Computed values

r2SCAN+rVV10 predicts that the reaction O-[C4H12NSi]* + MoO2Br2 → O-MoOBr2(O[C4H12NSi])* at a full inhibitor layer of bis(dimethylamino)dimethylsilane (bound by SiMe2(NMe2)2 + H* → SiC4H12N* + C2H7N; 2.1 per nm²) on amorphous SiO<sub>2</sub> surface with an OH density of 4.1 nm⁻² (in-plane cell area 1.45 nm²) (remark: one patch of a glass that a learned potential made; the slab has a lower form) has a Bader charge on the reacting Si atom in the transition state of 3.11 e and a Bader charge on the reacting Mo atom in the transition state of 2.16 e.

r2SCAN+rVV10 gives the etch step (*N)2(*NH)Si(OH) + HF(g) → (*N)2(*NH)SiF + H2O(g) (HF replacing OH) on β-Si3N4(0001) with 6.0 NH2 and 6.0 NH per nm² (1.50 nm² cell) (remark: charges from the smooth valence density) a Bader charge on the reacting Si in the TS of 3.10 e, a Bader charge on the reacting O in the TS of -1.36 e, a Bader charge on the reacting F in the TS of -0.88 e and a Bader charge on the reacting H in the TS of 0.68 e.